First-principles data

Task: estimate the r²SCAN result for hexagonal MnNiGe (space group P63/mmc).
Answer: cell volume per atom 13.1 Å^3/atom